Formula, Symmetry, Case, Method, Remark, Result
single O2-for-Se substitution in freestanding 1L InSe, -, -, r²SCAN+rVV10, not checked against measurements, ΔHf(q = 0) vs O2 gas and solid Se -2.99 eV
"clean, 2×1-reconstructed (001) face of silicon", -, "band of the Si-H stretch of SiH bonded to three Si (one mode per cell) at the reacting site after the step SnH4(g) → SnH3* + H* (at the two atoms of one dimer (bare Si and bare Si)), computational cell 2.4 nm² in area", r²SCAN+rVV10, the product may have lower forms, "⟨d⟩ of the stretching bonds 1.492 Å; interatomic force constant along the bond axis, from the Cartesian Hessian 16.2 eV/Å²"
"aqueous cleavage of the In-O bond of In(OH)2(H2O)-OZn(OH)(H2O)2 (a cluster model of an oxide of In, Ga, Zn or Sn, such as IGZO or ITO) by oxalic acid", -, "3 added explicit waters, c(etchant) = 1 mol/L, via initial addition of the new group to the metal", PBE0-D3(BJ)/SMD//B3LYP-D4, "this method missed its lab check; includes the metal's uptake of water; the metal may hold too few waters; forms with a further bridge, which can be much lower, were left out", ΔG(separated reactants → product complex) at 25 °C -71.4 kJ/mol
gas-phase reaction Si(CH3)3(OC(CH3)(CHC(CH3)(O))) → Hacac + Si(CH2)(CH3)2, -, Hacac: acetylacetone (enol), transition-state theory on r²SCAN-D4//PBE0-D3(BJ) with Lindemann falloff, the same calculation in ωB97M-V missed its lab check on main-group rates, lg(k/s⁻¹) at 300 °C in 100 Pa of N2 -13.1
gaseous PbBr, -, name: lead monobromide, PBE0-D3(BJ)//ωB97X-D3(BJ), not checked against measurements, vertical ionization potential 7.38 eV; adiabatic ionization energy (AIE) 7.32 eV; EA (vertical) 1.14 eV; electron affinity (adiabatic) 1.30 eV; vertical electron detachment energy of the anion 1.35 eV
gas-phase reaction MoO2Br2 + SiCl(OSiH3)3 → MoO(OSi(OSiH3)3)Br2Cl, -, second reactant: a molecular model of a chloride; surface modeled: silica, PW6B95-D3(BJ)//ωB97X-D3(BJ), "not checked against measurements; the new group bends back onto the metal, which a surface may not allow", heat of reaction ΔH at 298 K -57.2 kJ/mol
wurtzite ZnO, -, "substitutional antimony impurity at the zinc site (Sb_Zn), charge +3, atom: O with 1 Sb at 1.93 Å and 3 Zn at 2.08 to 2.16 Å, 1.9 Å from the defect", r²SCAN ΔSCF, such values missed their lab check, "O 1s binding energy shift with respect to the pristine bulk 2.30 eV; O 1s BE shift due to initial-state effects, relative to the perfect lattice 2.42 eV; final-state contribution to the O 1s core-level shift relative to the perfect crystal -0.12 eV"
CH3 loss from Si(CH3)(OC(CF3)(CHC(CF3)(O)))* on Ru(0001) to give SiOC(CF3)(CHC(CF3)(O))* and CH3*, -, -, r²SCAN+rVV10//rev-vdW-DF2, not checked against measurements, "surface reaction energy ΔE, each adsorbate in its own cell 0.26 eV"
InGaZnO4 with an amorphous structure, -, "O atom (neighbours Ga at 1.84 Å (which has 4 O), Zn at 1.91 Å (4 O), Zn at 1.91 Å (4 O); 3.47 Å from the defect) at an O vacancy holding one H (charge -1; as H on metal; the missing O was bonded to 2 Ga and 1 Zn; nearest metals In at 2.0 Å, In at 2.1 Å, In at 2.4 Å, Ga at 2.8 Å and Ga at 3.5 Å)", LAK ΔSCF on r²SCAN geometries, "not checked against measurements; a learned potential made the glass; it may ionize in a larger cell; metals trap two of the electrons, and in HSE06 such forms are almost never as stable as charge +1; without the cell's charged background, about 0.2 eV higher per unit of positive charge", O 1s binding energy relative to the average for oxygen in the defect-free film -0.48 eV
two-atom system of uncharged Co and Ta in free space, -, "b = 0 trajectory on the lowest electronic state found, as a function of relative translational energy", scalar-relativistic LDA, not checked against measurements, r_min at 300 eV 0.838 Å; r_min at 1000 eV 0.638 Å; r_min at 3000 eV 0.4643 Å
Ta(CH3O)3(NH)(ads) → Ta(CH3O)2(NH)(ads) + CH3O(ads) on ε-TaN(10-11) (N termination), -, -, harmonic transition-state theory on RPBE//rev-vdW-DF2, -, "log10 of the forward rate constant in s⁻¹ at 200 °C 9.4; log10 of the forward rate constant in s⁻¹ at 300 °C 10.2; log10 of the forward rate constant in s⁻¹ at 400 °C 10.8; log10 of the reverse rate coefficient in s⁻¹ per surface site at 300 °C, for unit coverages of the reacting species 0.7"
substitutional Se at the W site in a freestanding 2H-WSe2 monolayer under a tensile biaxial strain of 2%, -, -, rev-vdW-DF2, not checked against measurements, formation energy when neutral (from solid Se and bcc W) 4.08 eV; E^f(q = 0) at the W-rich limit 4.80 eV; E^f(q = 0) at the Se-rich limit 2.63 eV
"Gd,Ge-codoped polar orthorhombic (Pca2_1) ZrO2 with Gd on 12.5% and Ge on 6.25% of the cation sites and compensating vacancies on 3.12% of the O sites", -, "fully relaxed Zr26Gd4Ge2O62 supercell, one special quasi-random structure", HSE06 on r²SCAN+rVV10 geometries, not checked against measurements; the polar phase is strongly distorted; 4f levels left out, theoretical band-gap energy (counting any defect levels) 5.35 eV
gas-phase reaction Al(CH3CH(CH3)O)(N(CH3)2)2 → AlH(N(CH3)2)2 + CH3C(CH3)O, -, -, ωB97M(2)//PBE0-D3(BJ), the same calculation in ωB97M-V missed its lab check on main-group barriers; the saddle lies below the separated products, ΔH‡ at 298 K for one step 154.6 kJ/mol
CaPtSb, Pnma, "r2SCAN structure, axes b < a < c", LAK, -, ballistic conductance per unit area across the (111) plane 0.437 ×10¹⁵ S/m²
two-atom system of uncharged N and Ba in free space, -, "lowest electronic state found, positive when Ba carries the partial positive charge", scalar-relativistic r²SCAN, -, dipole moment at R = 0.5 Å 1.56 D; dipole moment at R = 0.6 Å 1.43 D; dipole moment at R = 0.7 Å 1.55 D; dipole moment at R = 0.8 Å 1.29 D; dipole moment at R = 0.9 Å 1.36 D; dipole moment at R = 1 Å 2.33 D
perovskite-type SrTiO3, -, "coherent (111) epilayer on SrNbO3 substrate, SG Cc", PBEsol, not checked against measurements, "softest optical mode frequency at Γ (20 atoms per cell, LO-TO splitting not included) 48 1/cm; frequency of the highest zone-center optical mode (20 atoms per cell, no LO/TO splitting) 790 1/cm"
c-In2O3, -, "substitutional cobalt impurity at the indium site (Co_In), charge 0, spin 2, on the In site with 6 O at a mean 2.18 Å, about S6 symmetry, nucleus: Co with 6 O at 2.06 to 2.08 Å, part of the defect and with the most spin", PBEsol on HSE06 geometries, not checked against measurements, cobalt-59 electric quadrupole coupling constant eQV_zz/h -157 MHz
C11b Zr2Pd, -, r2SCAN-relaxed structure, HSE06 + Boltzmann transport with a constant mean free path, the same calculation in r2SCAN missed its lab check, low-field Hall coefficient R0 for H ∥ a at T = 295 K 2.70 ×10⁻¹⁰ m³/C; ordinary part of the weak-field Hall coefficient at 295 K for H//c (RH < 0 if electron-like) -0.689 ×10⁻¹⁰ m³/C; direction-averaged ordinary low-field Hall coefficient RH at 295 K (negative for electrons) 1.57 ×10⁻¹⁰ m³/C
interstitial H near the interface of Al2O3 on GaN(0001), -, "5.1 Å into the GaN from interface 2, the N face, (000-1), of GaN against Al2O3, bonded to 1 N at charge +1, bonded to 3 Ga at charge -1, Fermi level at the VBM of GaN, against H2 molecules", HISS, one site in one model; not checked against measurements, ΔHf (q = +1) -1.18 eV; ΔHf (q = 0) 3.13 eV; ΔHf (q = -1) 5.46 eV
individual Mn adatom on monolayer graphene, -, -, PBEsol, the same calculation in r2SCAN+rVV10 missed its lab check on metal adatoms, ΔE_ads from the free atom (negative = exothermic) -0.480 eV
unfunctionalized Cu2O(111), -, "ordered monolayer of the carboxylic acid C7H5F9O2 (R-COOH → RCOO* + H*, R = 1H,1H,2H,2H-perfluorohexyl, H* on a surface anion), packing density 1.61 molecules/nm², 1 per supercell", BEEF-vdW on rev-vdW-DF2 geometries, this kind of calculation missed its lab check; such changes were mostly too negative; a non-stoichiometric surface may be more stable; includes a rearrangement of the surface, "vacuum level shift ΔE_vac on coating, excluding band bending -0.51 eV"
gaseous Mn(O2CH), -, name: (formato)manganese, B2GP-PLYP-D3(BJ)//ωB97X-D3(BJ), not checked against measurements, vertical ionization potential 7.49 eV; adiabatic ionization energy (AIE) 7.30 eV; EA (vertical) 0.74 eV; electron affinity (adiabatic) 0.92 eV; vertical electron detachment energy of the anion 1.22 eV
gas-phase dissociative ionization e⁻ + InMe3(NHMe2) → InMe2(NHMe2)⁺ + CH3 + 2 e⁻, -, -, ωB97M-V//ωB97X-D3(BJ), not checked against measurements, 0 K thermochemical threshold energy 7.81 eV
substitutional rhodium on an hafnium site in a-Hf41Si11N48, -, site average, RPBE on r²SCAN geometries, not checked against measurements; a learned potential made the glass, site-substitution energy against elemental bulk Rh and Hf 2.11 eV
free-standing 2H-WS2 monolayer with Ti at the W site, -, -, r²SCAN+rVV10, not checked against measurements, "E_f(q = 0), μ_Ti = μ(hcp Ti), μ_W = μ(bcc W) -0.48 eV"
wurtzite-structure AlN with 16.7% of its cation sites occupied by In, -, "(0001)-oriented film at +1% biaxial strain, single Al40In8N48 special quasirandom structure, lowest unconstrained polarization-switching path found for 48 formula units", r²SCAN+rVV10, -, transition-state volume per cation 22.79 Å^3; axial ratio c/a at the transition state 1.600; theoretical band-gap energy (at the transition state) 3.05 eV
alpha-GeSe, Pnma, Ni on Ge's site, r²SCAN+rVV10, -, "minimum Ni–Se interatomic distance in charge state 0 2.34 Å; Ni off-site displacement, q = 0 0.42 Å; minimum Ni–Se interatomic distance in charge state -1 2.28 Å; Ni off-site displacement, q = -1 0.92 Å; minimum Ni–Ge interatomic distance in charge state -2 2.22 Å; Ni off-site displacement, q = -2 2.89 Å"
nucleophilic cleavage by F⁻ of the Si–N bond in the Si(OH)3-NHSiF3 cluster model of Si3N4 in aqueous media, -, "3 extra explicit H2O, [etchant] = 1 M, associative pathway", ωB97M-V/C-PCM//B3LYP-D4, this method missed its lab check, "reactant-complex free energy at 25 °C, referenced to the free reactants -0.9 kJ/mol; G(TS1) − G(separated reactants) for Si–F formation at 25 °C 59.2 kJ/mol; Gibbs energy of the addition intermediate at 25 °C measured from the isolated reactants 5.1 kJ/mol; Gibbs free energy of TS2 (Si–N bond cleavage) relative to the separated reactants at 25 °C 63.3 kJ/mol; ΔG(separated reactants → product complex) at 25 °C 2.5 kJ/mol"
decomposition of adsorbed Ti(N(CH3)2)(NH) to adsorbed Ti(NH) and N(CH3)2 species on the N/Ti-terminated (100) surface of TiN, -, -, harmonic transition-state theory on RPBE//rev-vdW-DF2, an earlier saddle may be higher, "log10 of the forward rate constant in s⁻¹ at 200 °C -3.4; log10 of the forward rate constant in s⁻¹ at 300 °C -0.6; log10 of the forward rate constant in s⁻¹ at 400 °C 1.5; log10 of the reverse rate coefficient in s⁻¹ per surface site at 300 °C, for unit coverages of the reacting species 10.3"
gaseous YH(vinyl)2, -, name: hydridodivinylyttrium, ωB97X-D3(BJ), -, zero-point energy 2.341 eV
the hcp Ru(0001) / one sheet of graphene / fcc Rh(111) junction, -, "listed from the bottom up, matched at 13:16:13 surface cells, strained by up to 0.8%, each crystal's close-packed rows turned from the last one's by 14° then 14°, taking the sheet's zigzag rows", rev-vdW-DF2, the same calculation in r2SCAN missed its lab check; an idealized interface; a layer is distorted or partly rebuilt, work of adhesion (between the lower Ru and the graphene) 1.30 J/m²; work of adhesion (between the graphene and the upper Rh) 1.15 J/m²